- model 2 of a normal Si-Si bond with 2 extra Cl atoms near the SiO2/Si(001) interface, in the silicon, 1.9 Å away from interface 1: TASK (remark: one site in one model; one charge is only metastable; the defect moves or rebonds away from this site; its rebonding leaves an atom further out short of a bond; its depth differs with its charge; the same calculation in HSE06 missed its lab check) +2/0 trap level above the silicon valence band edge -0.56 eV, +1/0 trap level above the silicon valence band edge -0.54 eV